Task: estimate the RPBE on rescaled r²SCAN geometries (VASP) result for substitutional Nb on the Al site at the (111) intrinsic stacking fault in aluminum (Al) in Fm-3m, No. 225 (relative to its site in the bulk) (remark: not checked against measurements; the reference site may not be converged).
Answer: segregation energy in a hexagonally stacked layer 1.2 Å from the fault centre -0.059 eV and E_site at d = 3.5 Å from the fault center (cubic layer) 0.035 eV